Calculated properties

TiZnIn2 in P4/mmm, #123
functional: PET-OMat-S (machine-learned potential)
elastic constant C44: 40.76 GPa
Poisson's ratio (Hill average): 0.283
longitudinal speed of sound in a polycrystal: 4.224 km/s
transverse speed of sound in a polycrystal: 2.324 km/s
elastic Debye temperature: 288.4 K

K2CdSnBi2 in P3m1, #156
functional: HSE
elastic constant C44: 0.72 GPa
Poisson's ratio (Hill average): 0.389

CsInS2 in R-3m
functional: PET-MAD-S 1.6 (machine-learned potential)
elastic constant C44: 21.78 GPa
Poisson's ratio (Hill average): 0.308
longitudinal speed of sound in a polycrystal: 3.944 km/s
transverse speed of sound in a polycrystal: 2.077 km/s
elastic Debye temperature: 230.6 K

InBAl2Sb4 in I-4
functional: PET-OMat-S (machine-learned potential)
elastic constant C44: 36.88 GPa
Poisson's ratio (Hill average): 0.269
Vickers hardness (empirical estimate): 4.409 GPa
longitudinal speed of sound in a polycrystal: 4.344 km/s
transverse speed of sound in a polycrystal: 2.441 km/s
elastic Debye temperature: 265.6 K

Zn7SeTe6 in R3m, #160
functional: PET-OMAD-S (machine-learned potential)
elastic constant C44: 20.13 GPa
Poisson's ratio (Hill average): 0.298
longitudinal speed of sound in a polycrystal: 3.776 km/s
transverse speed of sound in a polycrystal: 2.026 km/s
elastic Debye temperature: 224.0 K

Ni2CuAl in P4/mmm, #123
functional: EAM (force field)
remark: doubtful: it relaxed to a cell whose proportions differ from the given one's by over 8%
elastic constant C44: 48.59 GPa
Poisson's ratio (Hill average): 0.289
longitudinal speed of sound in a polycrystal: 3.935 km/s
transverse speed of sound in a polycrystal: 2.144 km/s
elastic Debye temperature: 307.1 K

HfWRuC in P-6m2, #187
functional: SevenNet-l3i5 (machine-learned potential)
elastic constant C44: 62.43 GPa
Poisson's ratio (Hill average): 0.402
longitudinal speed of sound in a polycrystal: 4.823 km/s
transverse speed of sound in a polycrystal: 1.951 km/s
elastic Debye temperature: 273.5 K

IrAg2CuAl4 in P3m1, #156
functional: PET-MAD-S 1.6 (machine-learned potential)
elastic constant C44: 27.01 GPa
Poisson's ratio (Hill average): 0.344
longitudinal speed of sound in a polycrystal: 4.851 km/s
transverse speed of sound in a polycrystal: 2.363 km/s
elastic Debye temperature: 315.7 K

Li2GaVO4 in I-4, #82
functional: GGA-PBEsol
elastic constant C44: 57.79 GPa
Poisson's ratio (Hill average): 0.325
longitudinal speed of sound in a polycrystal: 5.958 km/s
transverse speed of sound in a polycrystal: 3.032 km/s
elastic Debye temperature: 454.8 K

MgAg2SbS4 in I-42m, #121
functional: PET-OMat-S (machine-learned potential)
elastic constant C44: 11.77 GPa
Poisson's ratio (Hill average): 0.410
longitudinal speed of sound in a polycrystal: 3.906 km/s
transverse speed of sound in a polycrystal: 1.524 km/s
elastic Debye temperature: 175.8 K

ordered Si0.5Ge0.1Sn0.4 in I-4m2, #119
functional: PET-OMat-S (machine-learned potential)
elastic constant C44: 46.61 GPa
Poisson's ratio (Hill average): 0.225
Vickers hardness (empirical estimate): 5.603 GPa
longitudinal speed of sound in a polycrystal: 4.942 km/s
transverse speed of sound in a polycrystal: 2.945 km/s
elastic Debye temperature: 324.8 K

Nb2W3Ta4 in P-3m1, #164
functional: SevenNet-0 (machine-learned potential)
elastic constant C44: 30.84 GPa
Poisson's ratio (Hill average): 0.431
longitudinal speed of sound in a polycrystal: 4.244 km/s
transverse speed of sound in a polycrystal: 1.478 km/s
elastic Debye temperature: 192.8 K